According to GGA-PBEsol, Pb2ZrTiO6 [I4/m] (+2.4% biaxial strain in the (001) plane) has a total energy per atom referenced to zero strain of 12.73 meV per atom and a direction-averaged in-plane stress σ_ip (positive for tension) of 6.485 GPa.

At the PET-OMat-S (machine-learned potential) level, MgAl2O4 spinel [Fd-3m] (-1.5% biaxial strain in the (001) plane, other dimensions held) shows a total energy per atom referenced to zero strain of 5.714 meV per atom and a direction-averaged in-plane stress σ_ip (positive for tension) of -6.458 GPa.

At the PET-MAD-S 1.6+D3(BJ) (machine-learned potential) level, TiSn3S6Se2 [Cm] (-2.4% biaxial strain parallel to (001)) shows a total energy per atom referenced to zero strain of 9.303 meV per atom and a direction-averaged in-plane stress σ_ip (positive for tension) of -2.787 GPa.

According to SevenNet-0 (machine-learned potential), ZrTi2TaVN5 [Imm2] ([001] axis strained uniaxially by -3%) has a total energy per atom referenced to zero strain of 6.168 meV per atom and an axial stress under uniaxial loading (tensile positive) of -6.608 GPa.